First-principles data

Formula  Symmetry  Functional  Result
Y<sub>4</sub>RuZn<sub>3</sub>  No. 123  r²SCAN  minimum yttrium–ruthenium bond distance d<sub>min</sub> 2.97 Å; minimum yttrium–zinc bond distance d<sub>min</sub> 3.06 Å
Sr3GaP3  Pnma  r2SCAN+rVV10  minimum gallium–phosphorus bond distance d<sub>min</sub> 2.41 Å; minimum strontium–phosphorus bond distance d<sub>min</sub> 2.96 Å
Cs2Li2USe4  C2/m  r2SCAN+rVV10  minimum lithium–selenium bond distance d<sub>min</sub> 2.54 Å; minimum uranium–selenium bond distance d<sub>min</sub> 2.82 Å; minimum cesium–selenium bond distance d<sub>min</sub> 3.64 Å
YRhPdSn  No. 216  r²SCAN  minimum rhodium–tin bond distance d<sub>min</sub> 2.89 Å; minimum yttrium–palladium bond distance d<sub>min</sub> 2.89 Å; minimum yttrium–rhodium bond distance d<sub>min</sub> 2.89 Å